Simulation summary

We ran r2SCAN+rVV10 on Bi2PdHfSe6 (P-3m1) and found that its maximum local magnetic moment is 0.63 μ_B, its magnetisation μ$_{0M}$ is 0.00 T and its energy by which FM order is favored over the best competing order is -22 meV per magnetic atom. We ran r2SCAN+U+rVV10 on Co$_{2}$ClF$_{3}$ (P2/m) and found that its maximum local magnetic moment is 2.61 μ_B, its magnetisation μ$_{0M}$ is 0.00 T and its energy by which FM order is favored over the best competing order is -17 meV per magnetic atom. We ran r2SCAN+rVV10 on MnSi$_{2}$Bi (C2/m) and found that its maximum local magnetic moment is 2.01 μ_B, its magnetisation μ$_{0M}$ is 0.00 T, its abs((N_↑ − N_↓)/(N_↑ + N_↓)) at E$_{F}$ is 0.00 % and its energy by which FM order is favored over the best competing order is -27 meV per magnetic atom. We ran r2SCAN on Mn$_{3}$Ga$_{2}$Ge (Amm2) (remark: the magnetic order is undecided) and found that its maximum local magnetic moment is 3.10 μ_B, its magnetisation μ$_{0M}$ is 0.00 T, its abs((N_↑ − N_↓)/(N_↑ + N_↓)) at E$_{F}$ is 0.00 % and its energy by which FM order is favored over the best competing order is -78 meV per magnetic atom. When MnRuSi (P$\bar{6}$2m) is calculated with r2SCAN, the maximum local magnetic moment is 3.69 μ_B, the magnetisation μ$_{0M}$ is 1.17 T, the abs((N_↑ − N_↓)/(N_↑ + N_↓)) at E$_{F}$ is 17 % and the energy by which FM order is favored over the best competing order is 60 meV per magnetic atom. We ran r2SCAN on Co$_{3}$Ge (Pm$\bar{3}$m) and found that its maximum local magnetic moment is 1.64 μ_B, its magnetisation μ$_{0M}$ is 0.00 T and its abs((N_↑ − N_↓)/(N_↑ + N_↓)) at E$_{F}$ is 0.00 %. We ran r2SCAN on Fe$_{2}$Nb$_{4}$O$_{13}$ (C2/m) and found that its maximum local magnetic moment is 3.56 μ_B, its magnetisation μ$_{0M}$ is 0.00 T and its energy by which FM order is favored over the best competing order is -282 meV per magnetic atom. We ran r2SCAN on Mn$_{2}$AlSn$_{3}$Si$_{3}$ (I4/mmm) and found that its maximum local magnetic moment is 1.13 μ_B, its magnetisation μ$_{0M}$ is 0.00 T, its abs((N_↑ − N_↓)/(N_↑ + N_↓)) at E$_{F}$ is 0.00 % and its energy by which FM order is favored over the best competing order is -88 meV per magnetic atom. We ran r2SCAN on RuO$_{2}$ (Pbcn) and found that its maximum local magnetic moment is 0.78 μ_B, its magnetisation μ$_{0M}$ is 0.00 T, its abs((N_↑ − N_↓)/(N_↑ + N_↓)) at E$_{F}$ is 0.00 % and its energy by which FM order is favored over the best competing order is -65.1 meV per magnetic atom. When ordered Ni$_{3}$Ga$_{0.5}$Al$_{0.5}$ (P4/mmm) is calculated with r2SCAN, the maximum local magnetic moment is 0.37 μ_B, the magnetisation μ$_{0M}$ is 0.24 T, the abs((N_↑ − N_↓)/(N_↑ + N_↓)) at E$_{F}$ is 59 % and the energy by which FM order is favored over the best competing order is 28 meV per magnetic atom. We ran r2SCAN on LaFe4Al8 (P1) and found that its maximum local magnetic moment is 2.93 μ_B. We ran r2SCAN+U on Zn$_{2}$FeScO$_{5}$ (P6$_{3}$/mmc) and found that its maximum local magnetic moment is 3.78 μ_B, its magnetisation μ$_{0M}$ is 0.00 T and its energy by which FM order is favored over the best competing order is -226 meV per magnetic atom.